Simulation summary

Crystal; Symmetry; System; Theory; Remark; ⁹³Nb quadrupolar coupling constant (CQ) [MHz]
monoclinic HfO₂; P2₁/c, No. 14; Nb–Zr defect pair (Nb(Hf)–Zr(Hf)), charge -1, spin 1, about C1 symmetry, nucleus: Nb with 7 O at 2.11 to 2.28 Å, part of the defect and with the most spin; r2SCAN on HSE06 geometries; not checked against measurements; 42.3